r2SCAN+rVV10 predicts that the reaction Ta(NtBu)(NMe2)3 → C10H26N4Ta* + H* (by C-H scission; Ta(NtBu)(NMe2)3 = (tert-butylimido)tris(dimethylamido)tantalum) at a full inhibitor layer of (dimethylamino)trimethylsilane (bound by SiMe3(NMe2) → SiC5H14N* + ½ H2; 1.9 per nm²) on bare Ru(0001) (1.57 nm² cell) (remark: not checked against measurements; an unconfirmed saddle; the inhibitors move aside, over an unknown barrier) has a surface reaction barrier starting from the adsorbed state of 1.43 eV. r2SCAN+rVV10 gives the reaction N-H* + Ru(dmbd)(CO)3 → N-Ru(CO)3(dmbd·H)* (Ru(dmbd)(CO)3 = tricarbonyl(2,3-dimethylbutadiene)ruthenium) on Si(100)-(2×1) with one Si–NH<sub>2</sub> and one Si–H per dimer and all Si–NH<sub>2</sub> sites along the same edge of the row (simulation cell cross-section 1.18 nm²) (remark: this method missed its lab check on barriers; a lower path may exist) a surface reaction barrier starting from the adsorbed state of 1.70 eV and a transition-state energy relative to the separated reactants of 1.08 eV. HSE06-D3(BJ)//r2SCAN+rVV10 predicts that the reaction Ru(acac)(CO)2* + H2 → RuH(CO)2* + Hacac on amorphous SiO2 with 4.1 OH per nm², carrying the product of O-H* + Ru(acac)2(CO)2 → O-Ru(acac)(CO)2* + Hacac (simulation cell cross-section 1.45 nm²) (remark: not checked against measurements; one patch of a glass that a learned potential made; the precursor's own reaction is doubtful; the slab has a lower form) has a surface reaction barrier starting from the adsorbed state of 0.85 eV, a transition-state energy relative to the separated reactants of 0.16 eV, an E(adsorbed products) − E(separated reactants) of -1.10 eV, an overall reaction energy, separated reactants to separated products of 0.59 eV, a ΔE<sub>rxn</sub> (separated reactants → separated products, surface annealed) of 0.40 eV and a ΔE<sub>des</sub> (gaseous product) of 1.69 eV. rev-vdW-DF2//r2SCAN+rVV10 gives the reaction HfCp2Me2 → C12H15Hf* + H* (by C-H scission; HfCp2Me2 = bis(cyclopentadienyl)dimethylhafnium) on bare cobalt(0001) (simulation cell cross-section 0.84 nm²) (remark: r2SCAN+rVV10 missed its lab check on barriers; crowded by its periodic images) a surface reaction barrier starting from the adsorbed state of 0.17 eV and a transition-state energy relative to the separated reactants of -0.84 eV. optB88-vdW//r2SCAN+rVV10 predicts that the reaction C6H6O3P* + H* → C6H6 + HO3P* at a full inhibitor layer of phenylphosphonic acid (bound by PhPO3H2 + OH* → PC6H5O3* + H* + H2O; 3.3 per nm²) on amorphous HfO2 with 6.7 OH per nm² (1.19 nm² cell) (remark: r2SCAN+rVV10 missed its lab check on layers' densities and losses; one patch of a glass that a learned potential made) has an energy barrier of 2.25 eV. rev-vdW-DF2//r2SCAN+rVV10 gives the reaction [C6H6N]* + NiCp2 → C5H5* + [C6H6N]Ni(C5H5) (NiCp2 = bis(cyclopentadienyl)nickel) at a full inhibitor layer of aniline (bound by aniline → C6H6N* + ½ H2; 4.5 per nm²) on clean (100)-oriented TiN surface (simulation cell cross-section 1.78 nm²) (remark: not checked against measurements; a structure isn't fully relaxed; from a constrained structure, not a true saddle; its electronic state is in doubt) a surface reaction barrier starting from the adsorbed state of 4.60 eV. HSE06-D3(BJ)//r2SCAN+rVV10 gives the reaction MoOCl4 → MoOCl3* + Cl* (opening one of the surface's Si-Ge bonds) on Si<sub>0.5</sub>Ge<sub>0.5</sub>(100) with OH on the Si end and H on the Ge end of each dimer, placed on alternate sides of the row (simulation cell cross-section 1.22 nm²) (remark: r2SCAN+rVV10 missed its lab check on barriers; a lower path may exist; an electron probably moves on adsorption; one random arrangement of the alloy; the saddle covers only part of the step; the saddle may be that of another motion) a surface reaction barrier starting from the adsorbed state of 1.02 eV. ωB97M-V//r2SCAN+rVV10 predicts that the reaction Ru(tmm)(CO)3 → Ru(tmm)(CO)2* + CO (Ru(tmm)(CO)3 = tricarbonyl(trimethylenemethane)ruthenium) on β-Si3N4(0001) with 6.0 Si-H and 6.0 NH per nm² (1.50 nm² cell) (remark: r2SCAN+rVV10 missed its lab check on barriers; from a constrained structure, not a true saddle) has a surface reaction barrier starting from the adsorbed state of 1.29 eV and a transition-state energy relative to the separated reactants of 0.70 eV. r2SCAN+rVV10 predicts that the reaction O-H* + SiCl4 → O-SiCl3* + HCl on amorphous Al<sub>2</sub>O<sub>3</sub> with 7.2 OH per 100 Å² of surface (simulation cell cross-section 1.11 nm²) (remark: this method missed its lab check on barriers; a lower path may exist; an adduct forms first, over the path's highest saddle; includes a surface proton's move; one patch of a glass that a learned potential made; other bonds change too; the slab has a lower form) has a surface reaction barrier starting from the adsorbed state of 0.20 eV. ωB97M-V//r2SCAN+rVV10 predicts that the reaction MoCl5 → MoCl4* + Cl* on La<sub>2</sub>O<sub>3</sub>(0001) (hexagonal, hydroxylated, 10.0 OH/nm²) (simulation cell cross-section 1.20 nm²) (remark: r2SCAN+rVV10 missed its lab check on barriers; a higher saddle may lie on the way; a lower path may exist; includes a rearrangement of the surface; other bonds change too; the slab has a lower form; the surface has many forms, and lower ones may exist) has a surface reaction barrier starting from the adsorbed state of 0.28 eV. RPBE//r2SCAN+rVV10 predicts that the reaction butanal → C4H7O* + H* (by C-H scission, on the surface's metal atoms) on distorted cubic TaN(100), bare (simulation cell cross-section 1.54 nm²) (remark: r2SCAN+rVV10 missed its lab check on barriers; a bond of the adsorbed molecule is much longer than in the gas; a lower path may exist; a structure isn't fully relaxed; its electronic state is in doubt; the ideal slab's distortion is peculiar to this cell) has a surface reaction barrier starting from the adsorbed state of 1.04 eV. RPBE//r2SCAN+rVV10 gives the reaction C6H9* + H2 → hexyne + H* at a full inhibitor layer of 3-hexyne (bound by hexyne → C6H9* + H*; 2.6 per nm²) on clean (001) surface of C54-type TiSi<sub>2</sub> (simulation cell cross-section 1.57 nm²) (remark: r2SCAN+rVV10 missed its lab check on layers' densities and losses; the slab has a lower form) a surface reaction barrier starting from the adsorbed state of 0.53 eV, a transition-state energy relative to the separated reactants of 0.72 eV and a largest E<sub>a</sub> from a path minimum of 0.63 eV. optB88-vdW//r2SCAN+rVV10 gives the reaction Mo(MeCp)(CO)2(NO) → Mo(CO)2(NO)* + MeCp* (Mo(MeCp)(CO)2(NO) = dicarbonyl(methylcyclopentadienyl)(nitrosyl)molybdenum) on amorphous WO<sub>3</sub> with 4.1 OH/nm² (model of the native oxide on W) (simulation cell cross-section 1.46 nm²) (remark: r2SCAN+rVV10 missed its lab check on barriers; from a constrained structure, not a true saddle; one patch of a glass that a learned potential made) a surface reaction barrier starting from the adsorbed state of 1.37 eV and a transition-state energy relative to the separated reactants of 0.38 eV. rev-vdW-DF2//r2SCAN+rVV10 predicts that the reaction AlCl3 → AlCl* + Cl* + Cl* (in which further bonds part too) on bare molybdenum(110) (simulation cell cross-section 1.12 nm²) (remark: r2SCAN+rVV10 missed its lab check on barriers; the saddle may be that of another motion) has a surface reaction barrier starting from the adsorbed state of 0.24 eV and a transition-state energy relative to the separated reactants of -2.42 eV. optB88-vdW//r2SCAN+rVV10 gives the reaction Ta(NtBu)(NMe2)3 → C10H26N4Ta* + H* (by C-H scission; Ta(NtBu)(NMe2)3 = (tert-butylimido)tris(dimethylamido)tantalum) on bare copper(111) (simulation cell cross-section 1.48 nm²) (remark: r2SCAN+rVV10 missed its lab check on barriers) a surface reaction barrier starting from the adsorbed state of 1.01 eV and a transition-state energy relative to the separated reactants of -0.61 eV. HSE06-D3(BJ)//r2SCAN+rVV10 gives the reaction Si-H* + Mo(PhEt)2 → Si-Mo(PhEt)(PhEt·H)* (Mo(PhEt)2 = bis(ethylbenzene)molybdenum) on 4H-SiC(0001), with one H on each top Si atom (0.98 nm² cell) (remark: r2SCAN+rVV10 missed its lab check on barriers; a higher saddle may lie on the way; a lower path may exist; crowded by its periodic images; on the hexagonally stacked one of this polytype's two terraces; other bonds change too) a surface reaction barrier starting from the adsorbed state of 3.00 eV. r2SCAN+rVV10 gives the reaction O-H* + SiMe2(NMe2)2 → O-SiMe2(NMe2)* + HNMe2 (SiMe2(NMe2)2 = bis(dimethylamino)dimethylsilane) on wurtzite-type CoO(0001) surface with a bridging OH coverage of 5.7 nm⁻² (model of the native oxide of Co) (simulation cell cross-section 1.40 nm²) (remark: this method missed its lab check on barriers; a lower path may exist; includes a rearrangement of the surface) a surface reaction barrier starting from the adsorbed state of 1.13 eV. r2SCAN+rVV10 gives the reaction Mo(NtBu)2(NMe2)2 → Mo(NtBu)2(NMe2)* + NMe2* (Mo(NtBu)2(NMe2)2 = bis(tert-butylimido)bis(dimethylamido)molybdenum) on disordered RuO2 layer on Ru(0001), with 3.8 OH per nm² (a model of ruthenium's native oxide) (1.57 nm² cell) (remark: this method missed its lab check on barriers; includes a change of the surface's moments; one patch of a glass that a learned potential made) a surface reaction barrier starting from the adsorbed state of 1.79 eV. r2SCAN+rVV10 predicts that the reaction C8H20NSi* + H2O → SiMe2(nBu)(NMe2) + OH* at a full inhibitor layer of butyl(dimethylamino)dimethylsilane (bound by SiMe2(nBu)(NMe2) → SiC8H20N* + ½ H2; 2.0 per nm²) on bare tungsten(110) (simulation cell cross-section 1.48 nm²) (remark: this method missed its lab check on layers' densities and losses; a higher saddle may lie on the way) has a surface reaction barrier starting from the adsorbed state of 0.73 eV and a transition-state energy relative to the separated reactants of 0.48 eV. HSE06-D3(BJ)//r2SCAN+rVV10 predicts that the reaction Ge-H* + HfCl4 → Ge-Cl* + HfHCl3 on Ge(100)-(2×1), with one H on each dimer atom (1.28 nm² cell) (remark: r2SCAN+rVV10 missed its lab check on barriers) has a surface reaction barrier starting from the adsorbed state of 1.24 eV and a transition-state energy relative to the separated reactants of 0.45 eV. rev-vdW-DF2//r2SCAN+rVV10 gives the reaction Ru(EtCp)2 → Ru(EtCp)* + EtCp* (Ru(EtCp)2 = bis(ethylcyclopentadienyl)ruthenium) on bare NiAl(110) (0.92 nm² cell) (remark: r2SCAN+rVV10 missed its lab check on barriers; a lower path may exist; crowded by its periodic images) a surface reaction barrier starting from the adsorbed state of 1.91 eV and a transition-state energy relative to the separated reactants of 1.05 eV. optB88-vdW//r2SCAN+rVV10 predicts that the reaction [C2H3O2]* + MoCl5 → Cl* + [C2H3O2]MoCl4* at a full inhibitor layer of acetic acid (bound by AcOH + OH* → C2H3O2* + H2O; 4.1 per nm²), less one molecule per cell, on amorphous MoO<sub>3</sub> surface bearing 4.1 OH groups per square nanometer, a model of the native oxide on Mo metal (simulation cell cross-section 1.46 nm²) (remark: not checked against measurements; an unconfirmed saddle; one patch of a glass that a learned potential made; the reference layer relaxed to a lower form) has a surface reaction barrier starting from the adsorbed state of 1.34 eV.